First-principles data

a-HfSiO4, reaction Si-O + H2O → Si-OH + H-O of one molecule with one Si-O bond, arithmetic mean across 3 typical bonds
functional: r²SCAN+rVV10
remark: barely checked against measurements; a learned potential made the glass; probably about 0.2 eV too low, to judge by coupled cluster on molecules; the search is unsure in glasses with a metal; at some sites the attacked bond doesn't fully break; at some sites it includes the molecule's move from another atom, where it may react more easily
E_act with respect to the molecule's most favorable state next to the bond: 1.89 eV

bare W(110) slab, HfCl4 adsorbed on a full inhibitor layer of pyrrole (bound by pyrrole → C4H4N* + ½ H2; 4.7 per nm²), surface cell area 1.48 nm², p = 10 Pa
functional: transition-state theory on r²SCAN+rVV10
remark: not checked against measurements; with estimated vibrations
common logarithm of the fraction of sites occupied by the intact molecule at equilibrium at 250 °C, disregarding reactions: -7.2

F-terminated α-quartz SiO2(0001) (9.7 F/nm²), etch step (*O)2SiF2 + COF2(g) → (*O)SiF3 + *OCOF (COF2 breaking the Si-O back bond), 1.44 nm² slab model
functional: rev-vdW-DF2//r²SCAN+rVV10
remark: not checked against measurements
energy of adsorption before reaction (negative = favourable): -0.21 eV
ΔE_rxn from isolated reactants to product: 0.68 eV
ΔE_r for the best of the sites examined (separated reactants to product): 0.53 eV

single Pd adatom on free-standing monolayer h-BN with one B monovacancy under 4% biaxial tensile strain, relaxed adsorbed position, 71 atoms per periodic cell of the sheet
functional: HSE06+rVV10 on r²SCAN+rVV10 geometries
HOMO level, with the atom-side vacuum level as zero: -5.63 eV
E_LUMO − E_vac (atom side): -4.01 eV